Simulation summary

* tetragonal AgFSrTe [No. 129], Bi on the Te site, 1 in 8: r²SCAN+D3(BJ)-ATM (remark: doubtful: it includes the strain energy of another functional's geometry) substitution energy 1.86 eV
* hexagonal In4SSe3 [No. 186], As on the Se site (site 3 of 3), 1 in 18: r²SCAN+D3(BJ) substitution energy 1.84 eV
* cubic C2N4Si [No. 224], Cd on the Si site, 1 in 4: DFT-LDA (remark: doubtful: it includes the strain energy of another functional's geometry) substitution energy 6.53 eV
* germanium-III, Li substitutional (site 1 of 2), 1 in 48: GGA-PBEsol substitution energy 1.02 eV
* monoclinic C3N6Y2 [No. 12], Se on the N site (site 3 of 3), 1 in 18: PET-OMat-S (machine-learned potential) substitution energy 3.74 eV
* tetragonal Ti3Al (trititanium aluminide) [No. 139], Pb on the Al site, 1 in 9: GGA-PBEsol substitution energy 0.68 eV
* tetragonal Hf2Si (dihafnium silicide) [No. 140], Nb on the Hf site, 1 in 16: r²SCAN+D3(BJ)+SOC (remark: doubtful: it includes the strain energy of another functional's geometry) substitution energy 0.17 eV
* hexagonal AuRbTe [No. 194], I on the Te site, 1 in 8: GGA-PBEsol substitution energy 0.42 eV
* monoclinic Ge3Se8Sn [No. 5], Te on the Se site (site 4 of 4), 1 in 24: GGA-PBEsol substitution energy 0.44 eV
* Sr3ZnN [R-3m], Ni substituting for Zn, 1 in 7: r²SCAN substitution energy 1.29 eV
* orthorhombic Pb5SSe2Te2 [No. 42], Sb on the Te site (site 1 of 2), 1 in 6: r²SCAN substitution energy 1.26 eV
* Ga6P3AsSb2 [P3m1], Sn substituting for Sb (site 2 of 2), 1 in 6: DFT-LDA (remark: doubtful: it includes the strain energy of another functional's geometry) substitution energy 0.48 eV
* CaSnO3 [R-3], Pt substituting for Ca, 1 in 6: r²SCAN substitution energy 8.13 eV
* tetragonal Al5Mo2Ru [No. 123], Fe on the Ru site, 1 in 4: HSE (remark: doubtful: it includes the strain energy of another functional's geometry) substitution energy -0.99 eV
* monoclinic CaAl2O4 (monocalcium aluminate) [No. 11], Na on the Al site (site 1 of 2), 1 in 8: DFT-LDA (remark: doubtful: it includes the strain energy of another functional's geometry) substitution energy 8.67 eV
* monoclinic Te4TiZr [No. 10], Ca on the Ti site, 1 in 4: rVV10 substitution energy -0.52 eV